{"formula": "In2O3(111) (bixbyite, clean surface)", "case": "F atom (bonded to Mo, and to In of the surface; one of 2 alike) of intact adsorbed MoF6, coverage 0.56 × 10¹⁴ cm⁻²", "xc": "r2SCAN ΔSCF on r2SCAN+rVV10 geometries", "remark": "not checked against measurements; partly dissociated, with a bond stretched by over 18%; at best metastable, as a reacted form is lower; a bond of the surface opens", "core-level F 1s binding-energy shift (relative to F bonded to Mo in gaseous MoF6) [eV]": -4.06, "initial-state part of the F 1s shift (relative to F bonded to Mo in gaseous MoF6) [eV]": -2.90, "final-state (screening) part of the F 1s shift (relative to F bonded to Mo in gaseous MoF6) [eV]": -1.16}
{"formula": "bare AlN(10-10)", "case": "F atom (bonded to C; F-C 1.34 Å; one of 6 alike) of intact adsorbed octafluorocyclobutane, coverage 1.08 per nm²", "xc": "r2SCAN ΔSCF on r2SCAN+rVV10 geometries", "remark": "not checked against measurements; less sure, as electrons probably drifted into a level that the hole pulls down", "core-level F 1s binding-energy shift (relative to F bonded to C in gaseous C4F8) [eV]": -0.47, "final-state (screening) part of the F 1s shift (relative to F bonded to C in gaseous C4F8) [eV]": -0.97}
{"formula": "bare Cu(111) surface", "case": "F atom (bonded to S; F-S 1.57 Å; one of 2 alike) of intact adsorbed SF4, coverage 1.14 × 10¹⁴ cm⁻²", "xc": "r2SCAN ΔSCF on r2SCAN+rVV10 geometries", "remark": "not checked against measurements", "core-level F 1s binding-energy shift (relative to F bonded to S in gaseous SF4, F-S 1.56 Å, after adding the adsorbate-free surface's work function) [eV]": -3.71, "initial-state part of the F 1s shift (relative to F bonded to S in gaseous SF4, F-S 1.56 Å, after adding the adsorbate-free surface's work function) [eV]": -0.17, "final-state (screening) part of the F 1s shift (relative to F bonded to S in gaseous SF4, F-S 1.56 Å, after adding the adsorbate-free surface's work function) [eV]": -3.54}
{"formula": "zircon-type HfSiO4", "case": "vacancy–F complex (VHf–FO), charge -3, atom: F with 1 Si at 1.62 Å and 1 Hf at 2.40 Å, part of the defect", "xc": "HSE06 ΔSCF on r2SCAN geometries", "remark": "such values missed their lab check, which had only other elements", "core-level F 1s binding-energy shift (relative to F on O's site at charge +1) [eV]": -2.21}